First-principles data

| compound | system | method | remark | result |
|---|---|---|---|---|
| C-on-O substitutional defect near the amorphous HfO₂/amorphous InGaZn₄O₇ heterointerface | a-HfO₂ side of interface 1, d = 0.2 Å | HSE06 hybrid DFT | one site in one model; a metastable level; includes a wider rearrangement of the stack; an unsure charge correction; its depth differs with its charge; this method missed its lab check | Fermi level above the amorphous InGaZn₄O₇ VBM at which charge states +5 and +4 have equal formation energy 1.40 eV |
| extra O atom at an interstitial site near the amorphous Al₂O₃/amorphous InGaZn₄O₇ interface | interface 1, depth 5.7 Å into a-InGaZn₄O₇, CN(Ga) = 1 and CN(Zn) = 2 for charge +1, CN(Ga) = 3 for charge -2 | HSE06 hybrid DFT | one site in one model; the glass itself may hold the carrier; includes a wider rearrangement of the stack; the defect moves or rebonds away from this site; not converged with the cell's size; its depth differs with its charge; this method missed its lab check | Fermi level above the amorphous InGaZn₄O₇ VBM at which charge states 0 and -2 have equal formation energy 1.66 eV; EC − Et (0/-2, a-InGaZn₄O₇) 0.81 eV; Fermi level above the amorphous Al₂O₃ VBM at which charge states 0 and -2 have equal formation energy 1.44 eV; EC − Et (0/-2, a-Al₂O₃) 4.00 eV |